Simulation summary

1,3-CHD(ads) on Mo(111), chd: 1,3-cyclohexadiene | RPBE//rev-vdW-DF2 (remark: the same calculation in rev-vdW-DF2 missed its lab check on binding energies) | ΔG_ads (harmonic approximation, 200 °C, 10 Pa) 0.35 eV | ΔG_ads (harmonic approximation, 300 °C, 10 Pa) 0.64 eV | ΔG_ads (harmonic approximation, 400 °C, 10 Pa) 0.92 eV
Al(N(CH3)2)2F adsorbed on Al-terminated Al3Ti(110) | RPBE//rev-vdW-DF2 (remark: the same calculation in rev-vdW-DF2 missed its lab check on binding energies) | ΔG_ads (harmonic approximation, 200 °C, 10 Pa) 0.16 eV | ΔG_ads (harmonic approximation, 300 °C, 10 Pa) 0.48 eV | ΔG_ads (harmonic approximation, 400 °C, 10 Pa) 0.80 eV